Sr₂Pd₆GaP (R3̄m); r²SCAN; bulk modulus K: 96 GPa